Calculated properties

Ti3Sr4O10 (space group I4/mmm, tetragonal) by r²SCANh => formation enthalpy -3.44 eV atom⁻¹
Bi2Sr5Sb2 (space group Cmce, orthorhombic) by r²SCAN+rVV10 => formation enthalpy -1.17 eV atom⁻¹
IrFe3 (space group P4/mmm, tetragonal) by OFR2 => formation enthalpy -0.04 eV atom⁻¹
Ir8La3Ca (space group R3m, rhombohedral) by DFT (r2SCAN) => formation enthalpy -0.72 eV atom⁻¹
SrCa(O2)2 (space group C2/m) by r²SCANh => formation enthalpy -2.06 eV atom⁻¹
TaNbSe3 (space group P21/m) by r²SCAN+rVV10 => formation enthalpy -0.95 eV atom⁻¹
Nb2Zr6O17 (space group C2, monoclinic) by r²SCANh => formation enthalpy -3.51 eV atom⁻¹
mullite-type Al5O9B by B3LYP => formation enthalpy -3.32 eV atom⁻¹
NaCl-type TmS by DFT (r2SCAN) => formation enthalpy -2.21 eV atom⁻¹
Al5Si (space group Cmmm, orthorhombic) by DFT (r2SCAN) => formation enthalpy 0.10 eV atom⁻¹
Cu2GeTeS2 (space group Cc, monoclinic) by r²SCAN+rVV10 => formation enthalpy -0.26 eV atom⁻¹
Sr2HoNbO6 (space group I4/m) by DFT (r2SCAN) => formation enthalpy -3.40 eV atom⁻¹